Computed values

We ran r2SCAN on Si-site-doped SiGe (F-43m) with 3.7×10²⁰ Bi atoms per cm³ (1.56% of that sublattice) (ordered alloy, periodic array of neutral dopants, at the undoped r2SCAN lattice, no spin-orbit coupling) (remark: not checked against measurements) and found that its Fermi level above the conduction band edge (undoped host with as many electrons in jellium) is 0.150 eV.

We ran HSE06 on r2SCAN geometries on ZnO (space group P63mc) doped with 2.6×10²¹ cm⁻³ I (6.25% of the O sublattice) (periodic array of neutral dopants, at the undoped r2SCAN lattice, no spin-orbit coupling) (remark: not checked against measurements; the Fermi level is uncertain) and found that its Fermi level above the conduction band edge is 1.683 eV.